Crystal  Symmetry  System  Method  Electron affinity χ [eV]
BaP4Te2  Pnma  (100) surface, ending in Te over Ba, from the bulk band edges  r²SCAN+rVV10  3.50